Simulation summary

* monoclinic Pd2Ba2As (C2/m, no. 12): r²SCAN+rVV10 volume 28.3 Å³ per atom
* La2LuSbO7 (Imma): r²SCAN volume 14.4 Å³ per atom
* orthorhombic InFeCaO4 (Cmcm, no. 63): r²SCAN+U electron effective mass 0.50 electron masses
* orthorhombic CoTeO3 (Pnma, no. 62): r²SCAN+U distance to the next valence band of its spin 0.23 eV
* trigonal WTaC (P3m1, no. 156): r²SCAN shear modulus 173 GPa, Young's modulus 434 GPa, Poisson ratio 0.26, density 15.9 g/cm³, hydrostatic bulk modulus 300 GPa, universal anisotropy index 0.23
* tetragonal Co2LaSiP (I4mm, no. 107): r²SCAN absorption of a small sphere in water (400 to 700 nm) 16 μm²/μm³, absorption of a small sphere in water (700 to 1350 nm) 8.2 μm²/μm³
* tetragonal SnAgCa2 (P4/mmm, no. 123): r²SCAN mean Bader basin volume (Ca) 15.1 Å³, mean Bader basin volume (Ag) 34.1 Å³, mean Bader basin volume (Sn) 42.1 Å³
* rhombohedral PdAg3Cl8 (R-3m, no. 166): r²SCAN+rVV10 magnetic moment 0.08 μB per atom
* monoclinic SnKRbO3 (C2/c, no. 15): r²SCAN+SOC valence spin splitting 0.00 meV, valence spin splitting coefficient α 0.00 eV Å, conduction spin splitting 0.00 meV, conduction spin splitting coefficient α 0.00 eV Å
* monoclinic CrCsH2F6 (C2/c, no. 15): HSE06 calculated band gap 5.28 eV
* Y8AsP4S3 (R-3m): r²SCAN resistivity times mean free path along worst axis 20.4 ×10⁻¹⁶ Ω m²
* Zr5Co4Ni (P4/mmm): r²SCAN resistivity times mean free path along worst axis 44.0 ×10⁻¹⁶ Ω m²
* orthorhombic Zn2Tm (Imma, no. 74): r²SCAN states at the Fermi level 0.46 per eV per atom
* Y3Au2Zn4 (C2/m): r²SCAN nearest neighbours (Zn–Zn) 2.50 Å, nearest neighbours (Au–Zn) 2.61 Å, nearest neighbours (Y–Au) 3.08 Å
* monoclinic Ga2Ca3N4 (C2/m, no. 12): r²SCAN electron density of states mass 0.32 m_e, effective density of conduction states at 300 K 4.6e+18 per cm³, distance to the next conduction band 1.88 eV, hole mass 1.0 m_e, hole density of states mass 2.7 m_e, effective density of valence states at 300 K 1.1e+20 per cm³
* orthorhombic In4PdIrSc2 (Amm2, no. 38): r²SCAN electrons per atom (filled shells, In 5s) 1.1, band centre from the Fermi level (filled shells, In 5s) -6.18 eV, electrons per atom (filled shells, In 5p) 2.3, band centre from the Fermi level (filled shells, In 5p) -3.16 eV